DFT results

Within r2SCAN, YZr₂Ru₃ [P4/mmm, no. 123] is found to have an E_form of -0.62 eV per atom.